Calculated properties

| crystal | space group | case | theory | remark | effective activation energy for divacancy-mediated diffusion along the c axis at 300 °C (formation + migration) [eV] |
|---|---|---|---|---|---|
| titanium disilicide | Fddd | 0.2 at.% excess Ti, with a the shortest axis and c the longest | PBEsol + dilute-defect thermodynamics | the same calculation in r2SCAN missed its lab check on diffusion in compounds; a lower path may exist | 7.03 |